HISS gives Pt_{Si}–F_{i} in elemental silicon (spin state with total moment 1 μB for defect charge 0 and 0 μB for defect charge -1, metastable form of the defect at charge 0) (remark: such barriers missed their lab check, and real ones can be far lower) a nonradiative electron capture barrier in the Marcus approximation, charge state 0 before capture of 0.60 eV and a Marcus barrier for hole capture in charge state -1 of 0.42 eV.

HSE gives Zr on Ga's site next to a vacancy of Ga in β-Ga2O3 [C2/m] (on the Ga site with 4 O neighbours at a mean 1.84 Å and the Ga site with 4 O neighbours at a mean 1.84 Å, net spin 2 μB at charge 0 and 1 μB at charge -1) (remark: it has rearranged away from the named sites; one charge is never the lowest (negative U); the carrier changes its orbital on the way; such barriers missed their lab check, and real ones can be far lower) a nonradiative electron capture barrier in the Marcus approximation, charge state 0 before capture of 0.21 eV.

HISS predicts that Fe on Ga's site next to a vacancy of Ga in wurtzite GaN [P63mc] (net spin 5 μB at charge -1 and 6 μB at charge -2) (remark: may be a broken-symmetry spin state; the spin is unsure; the carrier's state changes on the way, so the curve is extrapolated; such barriers missed their lab check, and real ones can be far lower) has a nonradiative electron capture barrier in the Marcus approximation, charge state -1 before capture of 0.75 eV.

HISS gives Zr_{Si}–V_{O} in α-quartz silicon(IV) oxide (spin state with total moment 0 μB for defect charge +2 and 1 μB for defect charge +1, metastable form of the defect at charge +1) (remark: it has rearranged away from the named sites; one charge is never the lowest (negative U); an unsure charge correction; other motions may carry the capture; one vibration describes it poorly; such barriers missed their lab check, and real ones can be far lower) a nonradiative electron capture barrier in the Marcus approximation, charge state +2 before capture of 0.64 eV.

HSE predicts that Ti on Hf's site next to interstitial N in monoclinic HfO2 [P21/c] (net spin 0 μB at charge +3 and 1 μB at charge +2, in a metastable form at charge +2) (remark: it has rearranged away from the named sites; such barriers missed their lab check, and real ones can be far lower) has a nonradiative electron capture barrier in the Marcus approximation, charge state +3 before capture of 0.49 eV.

DD-r2SCAN predicts that As_{Si}–V_{Si} in 4H-carborundum (Si_k–Si_k site pair, M(q = -1) = 2 μ_B, M(q = -2) = 1 μ_B) (remark: the spin is unsure; such barriers missed their lab check, and real ones can be far lower) has a nonradiative electron capture barrier in the Marcus approximation, charge state -1 before capture of 0.28 eV.

DD-r2SCAN gives the Ir_{C} defect in carbon [Fd-3m, cubic] (N↑ − N↓ equivalent to 1 μB at q = 0 and 0 μB at q = -1) (remark: such barriers missed their lab check, and real ones can be far lower) a nonradiative electron capture barrier in the Marcus approximation, charge state 0 before capture of 0.69 eV.

r²SCAN predicts that interstitial N in monoclinic ZrO2 [P21/c] (net spin 0 μB at charge +3 and 1 μB at charge +2) (remark: such barriers missed their lab check, and real ones can be far lower) has a nonradiative electron capture barrier in the Marcus approximation, charge state +3 before capture of 1.55 eV.